DFT results

compound  system  functional  remark  quadrupole coupling C_Q of ⁶⁷Zn [MHz]
low-density amorphous InGaZnO4 (4.75 g/cm³)  Zn atom (bonded to 4 O at 1.82 to 2.04 Å), pristine structure from quench run 5  HSE06 on r2SCAN geometries  such values missed their lab check; a learned potential made the glass  -30.9